Calculations on interstitial O in a non-crystalline In-Ga-Zn mixed oxide (In:Ga:Zn = 5:1:6 by moles of metal) (at a site where it rests at charge 0 as a peroxide ion, with O bonded to Zn at 2.00 Å, In at 2.18 Å, and O bonded to Zn at 2.05 Å, In at 2.20 Å, In at 2.34 Å, Fermi level at the conduction band minimum, against ½O2) with DD-PBE0 (remark: a learned potential made the glass; not checked against measurements, and a related check on crystals missed; one site in one model) yield an E_f (q = 0) of 1.09 eV.

With r2SCAN+rVV10//rev-vdW-DF2, we obtain for H adatom on the Ru(0001) surface with an initial CO areal density of 7.9 nm⁻² (lateral cell area: 1.02 nm²) (remark: the same calculation in rev-vdW-DF2 missed its lab check on clean surfaces) a formation energy relative to H2(g) of -0.58 eV and a change in adsorbate binding energy from the clean surface (positive = weakened, negative = strengthened) of 0.15 eV.

With HSE06, we obtain for interstitial F in amorphous In-Ga-Zn oxide (In:Ga:Zn = 3:2:1) (at a site where it rests at charge -1 as a fluoride ion, with F bonded to In at 2.05 Å, Zn at 2.12 Å, Fermi level at the conduction band minimum, against ½F2) (remark: a learned potential made the glass; not checked against measurements; one site in one model) an E_f (q = -1) of -2.63 eV.

Calculations on Sc(cyclo[CCHCHCHCH])Cp2 adsorbed on Sc/Si-terminated ScSi(010) (axes c < a < b) with optB88-vdW//rev-vdW-DF2 (remark: the same calculation in rev-vdW-DF2 missed its lab check) yield a formation energy referenced to solid Sc and gas-phase CH4 and H2 of 11.99 eV.